Crystal, Symmetry, Case, Theory, Remark, Result
gas-phase dissociation BMe2(CH2tBu) → BMe(CH2tBu) + CH3, -, -, B2GP-PLYP-D3(BJ)//ωB97X-D3(BJ), not checked against measurements, 0 K bond dissociation energy 4.20 eV
bare Ru(0001), -, "(dimethylamino)dimethyl(3,3,3-trifluoropropyl)silane adsorbed, 1.01 nm² cell, gas at 10 Pa", transition-state theory on optB88-vdW//r2SCAN+rVV10, not checked against measurements, "log10 of the fractional coverage of physisorbed or chemisorbed intact molecules in equilibrium with the gas at 250 °C, not counting reactions -2.9"
Ta_4 on single-layer WSe₂, -, no reaction with the surface, rev-vdW-DF2, the same calculation in r2SCAN+rVV10 missed its lab check, energy of the heaped or upright form less the flat-lying form -1.01 eV
Si–C bond hydrolysis of the low-k SiCOH model cluster Si(CH₃)₃-CH₃ in liquid water, -, "3 further explicit waters, in pure water, dissociative path", ωB97M-V/C-PCM//B3LYP-D4, this method missed its lab check, "effective activation Gibbs energy at 25 °C (maximum rise above the lowest preceding minimum, reactants included) 232.7 kJ/mol; decadic logarithm of the Eyring–Polanyi rate per bond in s⁻¹ at 25 °C in neat water -28.0"
β-Si₃N₄, -, "carbon–oxygen defect pair (C_{N}–Oᵢ), charge +2, spin 1/2, on the N site with 3 Si at a mean 1.73 Å, about C1 symmetry, nucleus: Si with 4 N at 1.71 to 1.94 Å, 2.79 Å from the atom with the most spin", PBEsol on HSE06 geometries, the isotropic part lacks core polarization, isotropic hyperfine constant a(²⁹Si) -62.2 MHz; ²⁹Si anisotropic hyperfine parameter b (with A∥ = a + 2b) -4.60 MHz
4H-SiC, P63mc, "interstitial Ir, net spin 0 μB at charge +3 and 1 μB at charge +2", DD-r2SCAN, one charge is never the lowest (negative U), trap level E_t − E_v (3+/2+) 1.38 eV; trap depth E_c − E_t (3+/2+) 2.12 eV
gaseous Hf2Cl8 in the saturated vapor over solid HfCl4, -, "polymeric chains, space group P2/c, 2 formula units in the primitive cell", r2SCAN+rVV10//rev-vdW-DF2, the same calculation in rev-vdW-DF2 missed its lab check on differences between like compounds; melting and decomposition are ignored, molar fraction at a saturation vapour pressure of 1 Torr 1.1e-05
polar o-Hf₀.₅Zr₀.₅O₂ with 6.25% of the cations replaced by Lu and 1.56% of the O sites left vacant as compensation, -, "(001) layer biaxially strained by 0%, one Hf₁₅Zr₁₅Lu₂O₆₃ quasirandom cell, no configurational averaging", r2SCAN+rVV10, not checked against measurements, a lattice parameter 5.255 Å; b-axis lattice constant 5.051 Å; unit-cell edge c 5.086 Å